Computed values

According to DFT (PBEsol), neutral C on the N site (CN) in Ti6CN2O3 (P-1) (36-atom cell, from the pure elements) (remark: doubtful: it relaxed to a cell whose proportions differ from the given one's by over 8%) has a formation energy of 1.60 eV.
At the MGGAC level, a sheet of Ca3Cu2O4Br2 (I4/mmm) (2 layers) shows a calculated E_gap of 0.00 eV.
At the DFT (PBEsol) level, Mn3Si (Pmmn) (remark: doubtful) shows a v_L (polycrystal) of 6.023 km/s, a transverse acoustic velocity v_T in polycrystalline form of 2.993 km/s and a Θ_D (elastic) of 451.1 K.
According to GFN1-xTB (tight binding), Bi4Te4SeS (P2/m) (remark: doubtful: it relaxed to a cell whose proportions differ from the given one's by over 8%) has a shear modulus (VRH average) of 15.20 GPa, a Hill-averaged Young's modulus of 41.99 GPa, a maximum phonon frequency at Γ (simulation cell) of 263.0 cm⁻¹ and a Hill-averaged Poisson ratio of 0.381.
According to DFT (PBEsol), a neutral Al-on-Fe antisite in FeCoNiAl (F-43m) (32-atom cell) has a density of states within about 0.4 eV of the Fermi energy of 0.905 states/eV per atom, a spin polarization P close to the Fermi level of -53.00 %, a net spin magnetisation per cell of 30.75 μ_B and a maximum site-projected spin moment of 2.739 μ_B.
According to r2SCAN+SOC, the (11-20) surface of Sc4InGaN2 (P-6m2) (8.0 Å film) has a work function Φ of 2.92 eV.
According to DFT (r2SCAN), Mg2Hg2SeS3 (Pm) has an effective mass of electrons of 0.18 m₀.
According to DFT-LDA, a substitutional N impurity at the S site (NS) (5-fold site) in SnGe3S2Te2 (Pm) (1 in 8) (remark: doubtful: it includes the strain energy of another functional's geometry) has an energy of substitution of 1.45 eV.